Computed values

According to r²SCAN+rVV10, the (101̄4) hexagonal GST124 surface (terminated by a half layer of Ge over Te) has a specific surface energy of 0.37 J m-2.
According to r2SCAN meta-GGA, the (21-30) surface of 6H-ZnS (P63mc) (ending in half a plane of ZnS over ZnS) has a specific surface energy of 0.61 J m-2.
At the r2SCAN meta-GGA level, the (101̄0) Nb₄MnS₈ surface (No. 194) (terminated by a half layer of Nb over 2 S) shows a specific surface energy of 1.18 J m-2.
At the r2SCAN meta-GGA level, the (11-20) surface of BeS (P63mc) (ending in BeS over BeS) shows a specific surface energy of 0.70 J m-2.
According to r2SCAN meta-GGA, the (011) surface of CuCrHfS4 (Imma) (ending in half a plane of Cr over Cu) has a specific surface energy of 0.74 J m-2.
At the r2SCAN meta-GGA level, the (100) IrYSi surface (No. 62) (terminated by a half layer of Y over Ir) shows a specific surface energy of 1.79 J m-2.
According to r2SCAN meta-GGA, the (001) AgBa surface (No. 62) (terminated by Ag over Ba) has a specific surface energy of 0.45 J m-2.
At the r2SCAN meta-GGA level, the (011) SnFeZnO₄ surface (No. 74) (terminated by a half layer of Sn over Zn) shows a specific surface energy of 0.49 J m-2.